Calculated properties

Crystal	Space group	System	Method	Remark	Result
gas-phase dissociation MoCpH(CO)3 → MoCp(CO)3 + H	-	-	r2SCAN-D4//ωB97X-D3(BJ)	not checked against measurements	BDE at 0 K 2.79 eV
gaseous Ti(SH)3	-	name: tris(sulfanyl)titanium	binary-encounter-Bethe (BEB) theory on Hartree-Fock orbitals with an ωB97M-V threshold	not checked against measurements; its ionization threshold is unsure; Hartree-Fock's electronic state may differ from DFT's	electron-impact TICS at 10 eV 0.454 Å²; electron-impact TICS at 12 eV 1.44 Å²; electron-impact TICS at 15 eV 3.83 Å²; electron-impact TICS at 20 eV 7.75 Å²; electron-impact TICS at 30 eV 12.2 Å²; electron-impact TICS at 50 eV 15.2 Å²
surface decomposition of CH2CHC* to CHCHC* + H* on the Al termination of RuAl(100)	-	-	harmonic transition-state theory on RPBE//rev-vdW-DF2	-	log10 of the rate constant of the forward reaction in s⁻¹ at 200 °C 0.0; log10 of the rate constant of the forward reaction in s⁻¹ at 300 °C 2.3; log10 of the rate constant of the forward reaction in s⁻¹ at 400 °C 3.9; log10 of the reverse reaction rate per site in s⁻¹ at unit coverages and 300 °C 5.2
Al_Hf–V_O complex at the 180° (010) domain wall in orthorhombic Pca2_1 Hf0.5Zr0.5O2	-	one defect pair of net charge +1 per 53 Å² of wall, located at (0, 0, 0) and (0.25, -0.25, 0.25) of the non-polar parent cell, 3-coordinate oxygen site, cation species alternating plane by plane along c, tetragonal pattern conserved, polar layers in registry	HSE06 on r2SCAN+rVV10 geometries	not checked against measurements; the defect partly reverses its neighbours; the wall slides freely from some places; uncorrected for its images' field, which can attract the wall	E_bind (defect–wall, positive when attractive) 0.278 eV
an O vacancy holding one H in amorphous Ga-Zn oxide (Ga:Zn = 1:2)	-	mean over sites	HSE06 + transition-state theory with r2SCAN prefactors	a learned potential made the glass; not checked against measurements	common logarithm of the jump frequency in s⁻¹ for the lowest-barrier H migration step among metal cations, charge state +1, at 100 °C -11.2; common logarithm of the jump frequency in s⁻¹ for the lowest-barrier H migration step among metal cations, charge state +1, at 250 °C -4.1; common logarithm of the jump frequency in s⁻¹ for the lowest-barrier H migration step among metal cations, charge state +1, at 400 °C -0.2
clean tungsten (110) surface	-	reaction Mo(NMe2)4 → C8H23MoN4* + H* (by C-H scission; Mo(NMe2)4 = tetrakis(dimethylamido)molybdenum) at a full inhibitor layer of aniline (bound by aniline → C6H6N* + ½ H2; 2.0 per nm²), in-plane cell area 1.48 nm², pressure of the gas 10 Pa	transition-state theory on rev-vdW-DF2//r2SCAN+rVV10	not checked against measurements; an unconfirmed saddle; with estimated vibrations	Arrhenius activation energy referenced to the adsorbed state at 250 °C 0.51 eV; log10 of the rate constant from the adsorbed state in s⁻¹ at 250 °C 3.7; common logarithm of the rate coefficient for the reverse process (per second) at 250 °C 3.9; base-10 logarithm of the reactive sticking coefficient, 250 °C -8.0
the gas-phase ion-pair formation e⁻ + GaMe(NMe2)2 → Ga(NMe2)2⁺ + CH3⁻ + e⁻	-	-	PBE0-D3(BJ)//ωB97X-D3(BJ)	not checked against measurements	thermochemical reaction threshold ΔE(0 K) 9.48 eV
antipolar orthorhombic (Pbca) ZrO2 with C on 12.5% of the cation sites	-	stress-free, one quasi-random Zr28C4O64 cell	DFT (r2SCAN)	not checked against measurements	calculated VBM–CBM gap (counting any defect levels) 3.7 eV
perovskite SrTiO3 with 1 Ti for Sr and 1 Sr vacancy in 4 formula units	-	lowest arrangement found, stress-free, space group P1	DFT-PBEsol	not checked against measurements	lowest optical phonon frequency at q = 0 (19-atom cell, no non-analytic correction) 83 1/cm; maximum optical phonon frequency at Γ (19-atom cell, LO–TO splitting neglected) 862 1/cm
an isolated pair of neutral C and Br atoms	-	lowest electronic state found, classical scattering by the repulsive part of the potential, by centre-of-mass energy	scalar-relativistic r2SCAN	not checked against measurements	diffusion cross section at 100 eV 2.46 Å²; diffusion cross section at 300 eV 1.37 Å²; diffusion cross section at 1000 eV 0.612 Å²; diffusion cross section at 3000 eV 0.258 Å²
SiCl* → Cl* + Si* on Ru(0001)	-	-	optB88-vdW//rev-vdW-DF2	the same calculation in rev-vdW-DF2 missed its lab check	forward activation barrier from the adsorbed reactant 0.47 eV
rutile GeO2	-	substitutional aluminum on the germanium site (AlGe), charge 0, spin 1/2, about Cs symmetry, nucleus: O with 1 Al at 1.97 Å and 2 Ge at 1.98 to 2.02 Å, with the most spin	r2SCAN on HSE06 geometries	in a test radical the isotropic part was over 25% off the all-electron value	a_iso(¹⁷O) -53.4 MHz; ¹⁷O dipolar hyperfine coupling T (A∥ = a_iso + 2T) -69.2 MHz
gas-phase reaction ReH(CO)5 → Re(CO)5 + H	-	-	a collision-limit estimate on ωB97M(2)//PBE0-D3(BJ)	not checked against measurements	upper limit of log10 k∞ (k∞ in s⁻¹) at 200 °C -18.4; upper limit of log10 k∞ (k∞ in s⁻¹) at 300 °C -12.3; upper limit of log10 k∞ (k∞ in s⁻¹) at 400 °C -8.0
amorphous indium zinc oxide with an atomic In:Zn ratio of 1:5	-	Zn atom (bonded to 4 O; 3.50 Å from the defect) at an O vacancy holding one H (charge +1; as H on metal; the missing O was bonded to 1 In and 3 Zn; nearest metals Zn at 1.9 Å, Zn at 2.0 Å, In at 2.4 Å, Zn at 2.8 Å and Zn at 3.1 Å)	DFT (r2SCAN)	not checked against measurements; a learned potential made the glass; without the cell's charged background, about 0.2 eV higher per unit of positive charge; with the core hole its sign may differ	initial-state chemical shift of the Zn 1s binding energy from its mean in the defect-free film -0.15 eV; initial-state Zn 1s core-level binding energy shift relative to the same atom in the defect-free structure 0.13 eV
unsupported (110) nanosheet comprising 4 cationic layers of orthorhombic Pbcn-ZrO2	-	orientation given for a 5.0 × 5.6 × 5.2 Å bulk cell, each surface carrying 2 adsorbed H2O per 39 Å²	r2SCAN+rVV10	not checked against measurements; the Pbcn crystal isn't quite a minimum; it may have no barrier to the lower form; only metastable	mean cation Bader charge QB in cation layer 1 from the surface, averaged over the upper and lower faces 2.68 e; mean cation Bader charge QB in cation layer 2 from the surface, averaged over the upper and lower faces 2.68 e
gas-phase ion-pair formation e⁻ + nPr → CH3CH2CH⁺ (rearranged) + H⁻ + e⁻	-	parent molecule: propyl radical	CCSD(T)//ωB97X-D3(BJ)	not checked against measurements	thermochemical reaction threshold ΔE(0 K) 10.34 eV
hydroxylated monoclinic HfO2(001), with 7.6 bridging OH per nm²	-	etch step HBr(g) → Br (on 1 Hf) + H (on 1 O) (HBr splitting its H-Br bond, starting over Hf and O), 1.06 nm² cell	ωB97M-V//r2SCAN+rVV10	not checked against measurements	reaction energy with the separated reactants as the zero of energy -1.70 eV
polar o-Hf0.5Zr0.5O2 with 12.5% of the cations replaced by Sb and 3.12% of the O sites left vacant as compensation	-	stress-free, one Hf14Zr14Sb4O62 SQS, monodomain, 1 = long axis, 3 = polarization direction with fluorite as the nonpolar reference	DFT (r2SCAN)	not checked against measurements	piezoelectric stress coefficient e31 -2.53 C/m2; piezoelectric stress coefficient e32 -2.61 C/m2; piezoelectric stress coefficient e15 -0.94 C/m2; piezoelectric stress coefficient e24 0.73 C/m2
InGaZnO4	P2/m	Zr on Ga's site, Ga and Zn ordered in rows, charge +1, atom: Ga with 5 O at 1.87 to 2.43 Å, 3.2 Å from the defect	DFT (r2SCAN)	-	Ga Bader charge q (ground state) 1.91 e; change in Ga Bader charge relative to the perfect crystal -0.02 e
stepped Rh(211) with one Rh atom at a depth of 0.7 Å replaced by Ru	-	-	BEEF-vdW on rescaled rev-vdW-DF2 geometries	the same calculation in rev-vdW-DF2 missed its lab check on pure metals	Ru-for-Rh substitution energy vs. solid ruthenium and rhodium 0.26 eV; segregation energy relative to the equivalent site 4.5 Å below the surface (negative if this site is favored) 0.21 eV
decomposition of surface-bound Al(C2H5)Br2 to surface-bound AlBr2 and C2H5 on aluminum-terminated Al3Ta(110)	-	-	rev-vdW-DF2	the saddle is mainly another motion than the bond's breaking	Al–C distance in the transition state, breaking bond 3.33 angstrom; modulus of the imaginary harmonic frequency of the transition structure on a rigid slab 16 1/cm; net charge on the adsorbate at the saddle point (Bader partitioning) -1.14 e; ZPE correction to the forward barrier -0.01 eV
c-In2O3	-	substitutional barium on the indium site (BaIn), substitutional site 8a, coordination number 6 with O ligands, mean bond length at the site 2.18 Å	hybrid DFT (HSE06)	a lower state may be missing; not checked against measurements	photoluminescence linewidth at 300 K for recombination of a conduction-band electron with the defect in charge state 0 0.64 eV
Si-O bond breaking by HF(aq) in SiO2 modeled as a Si(OH)F2-OSi(OH)3 cluster	-	extra explicit waters: 3, etchant: 1 M, mechanism: associative	PBE0-D3(BJ)/SMD//B3LYP-D4	this method missed its lab check	free energy of activation ΔG_act (25 °C, max. rise from reactants or any prior minimum) 31.5 kJ mol⁻¹; log10 of the per-bond transition state theory rate in s⁻¹ at 25 °C in 1 M etchant 7.3
vanadium on Mo's site in free-standing monolayer 2H-MoS2	-	-	rev-vdW-DF2	a lower bound, as the guest's own compounds aren't counted; not checked against measurements	E^f(q = 0) at the Mo-rich limit, V chemical potential set by bulk bcc V 0.31 eV; E^f(q = 0) at the S-rich limit, V chemical potential set by bulk bcc V -2.36 eV